[ωB97M-V//PBE0-D3(BJ)] gas-phase reaction SnH3Br → SnH3 + Br: BDE at 298 K = 324.7 kJ mol⁻¹, reaction Gibbs free energy at 298 K and 1 bar = 287 kJ mol⁻¹, reaction Gibbs free energy at 500 K and 1 bar = 261 kJ mol⁻¹, reaction Gibbs free energy at 700 K and 1 bar = 235 kJ mol⁻¹
[PBE0-D3(BJ)] gas-phase reaction Bi(NMe2)3 → Bi(NMe2)2 + NMe2 (remark: not checked against measurements): BDE at 298 K = 179.0 kJ mol⁻¹, entropy of reaction, ΔS_rxn (T = 298 K, P = 1 bar) = 202 J/(mol K)
[r²SCAN-D4//PBE0-D3(BJ)] gas-phase reaction Hf(NHtBu)4 → Hf(NHtBu)3 + NHtBu (remark: not checked against measurements): BDE at 298 K = 387.3 kJ mol⁻¹
[r²SCAN-D4//PBE0-D3(BJ)] gas-phase reaction RhCl(cod) → Rh(cod) + Cl, cod: 1,5-cyclooctadiene (remark: not checked against measurements): BDE at 298 K = 412.1 kJ mol⁻¹
[ωB97M-V//PBE0-D3(BJ)] the gas-phase reaction SeHCl → SeH + Cl: BDE at 298 K = 247.2 kJ mol⁻¹, reaction Gibbs free energy at 298 K and 1 bar = 215 kJ mol⁻¹, reaction Gibbs free energy at 500 K and 1 bar = 194 kJ mol⁻¹, reaction Gibbs free energy at 700 K and 1 bar = 171 kJ mol⁻¹
[r²SCAN-D4//PBE0-D3(BJ)] gas-phase reaction Si(NMe2)3(OCH2CF3) → Si(NMe2)3 + OCH2CF3 (remark: not checked against measurements): BDE at 298 K = 480.7 kJ mol⁻¹
[ωB97M(2)//PBE0-D3(BJ)] the gas-phase reaction PMe2(iPr) → PMe2 + iPr: BDE at 298 K = 296.8 kJ mol⁻¹
[ωB97M(2)//PBE0-D3(BJ)] the gas-phase reaction Mn(SiH3)(CO)5 → Mn(CO)5 + SiH3 (remark: not checked against measurements): BDE at 298 K = 288.6 kJ mol⁻¹
[r²SCAN-D4//PBE0-D3(BJ)] gas-phase reaction AsCl2(OEt) → AsCl2 + OEt (remark: not checked against measurements): BDE at 298 K = 289.6 kJ mol⁻¹
[PBE0-D3(BJ)] the gas-phase reaction BMe2Et → BMe2 + Et (remark: not checked against measurements): BDE at 298 K = 402.3 kJ mol⁻¹, entropy of reaction, ΔS_rxn (T = 298 K, P = 1 bar) = 191 J/(mol K)
[r²SCAN-D4//PBE0-D3(BJ)] gas-phase reaction YCl3 → YCl2 + Cl (remark: not checked against measurements): BDE at 298 K = 516.1 kJ mol⁻¹
[r²SCAN-D4//PBE0-D3(BJ)] the gas-phase reaction CoMe(CO)4 → Co(CO)4 + Me: BDE at 298 K = 165.7 kJ mol⁻¹
[CCSD(T)//PBE0-D3(BJ)] gas-phase reaction Ti(OMe)4(NCMe) → Ti(OMe)4 + MeCN, NCMe: acetonitrile (remark: not checked against measurements; a ligand is only loosely held): BDE at 298 K = 24.9 kJ mol⁻¹
[r²SCAN-D4//PBE0-D3(BJ)] gas-phase reaction Y(SiH3)3 → Y(SiH3)2 + SiH3 (remark: not checked against measurements): BDE at 298 K = 219.4 kJ mol⁻¹
[CCSD(T)//PBE0-D3(BJ)] gas-phase reaction SeH(OSiMe3) → SeH + OSiMe3 (remark: not checked against measurements): BDE at 298 K = 265.4 kJ mol⁻¹
[ωB97M(2)//PBE0-D3(BJ)] gas-phase reaction In(triaz)3 → In(triaz)2 + triaz, triaz: 1,3-diisopropyltriazenido (remark: not checked against measurements): BDE at 298 K = 346.2 kJ mol⁻¹
[ωB97M(2)//PBE0-D3(BJ)] gas-phase reaction Zr(MeCp)(OtBu)3 → Zr(MeCp)(OtBu)2 + OtBu (remark: not checked against measurements): BDE at 298 K = 459.7 kJ mol⁻¹
[CCSD(T)//PBE0-D3(BJ)] the gas-phase reaction In(OiPr)3 → In(OiPr)2 + OiPr (remark: not checked against measurements): BDE at 298 K = 316.3 kJ mol⁻¹
[ωB97M-V//PBE0-D3(BJ)] the gas-phase reaction Cu(NEt2) → Cu + NEt2 (remark: not checked against measurements): BDE at 298 K = 193.5 kJ mol⁻¹, reaction Gibbs free energy at 298 K and 1 bar = 155 kJ mol⁻¹, reaction Gibbs free energy at 500 K and 1 bar = 128 kJ mol⁻¹, reaction Gibbs free energy at 700 K and 1 bar = 103 kJ mol⁻¹
[CCSD(T)//PBE0-D3(BJ)] gas-phase reaction SnH3Br → SnH2Br + H: BDE at 298 K = 311.9 kJ mol⁻¹
[r²SCAN-D4//PBE0-D3(BJ)] gas-phase reaction Ir(thd)(chd) → Ir(chd) + thd, chd: 1,3-cyclohexadiene, thd: 2,2,6,6-tetramethyl-3,5-heptanedionato (remark: not checked against measurements): BDE at 298 K = 502.2 kJ mol⁻¹
[r²SCAN-D4//PBE0-D3(BJ)] the gas-phase reaction BiI → Bi + I (remark: not checked against measurements; spin-orbit coupling is treated only roughly): BDE at 298 K = 204.5 kJ mol⁻¹
[CCSD(T)//PBE0-D3(BJ)] the gas-phase reaction TeH(OH) → TeH + OH (remark: not checked against measurements; spin-orbit coupling is treated only roughly): BDE at 298 K = 247.2 kJ mol⁻¹
[ωB97M-V//PBE0-D3(BJ)] the gas-phase reaction ZrCl3(NMe2) → ZrCl3 + NMe2 (remark: not checked against measurements): BDE at 298 K = 372.1 kJ mol⁻¹, reaction Gibbs free energy at 298 K and 1 bar = 320 kJ mol⁻¹, reaction Gibbs free energy at 500 K and 1 bar = 283 kJ mol⁻¹, reaction Gibbs free energy at 700 K and 1 bar = 248 kJ mol⁻¹